DFT results

* Cu4Zn2SnGeSe8 [Amm2]: LAK (remark: doubtful: it includes the strain energy of another functional's geometry) mixing energy relative to Cu2ZnSnSe4 and Cu2ZnGeSe4 in the I-42m structure 3.577 meV per atom